formula & space group & theory & hole effective mass (harmonic mean over directions) [m_0] \\
\hline
Al2Ga2P2AsSb & Cm & PBEsol & 0.188 \\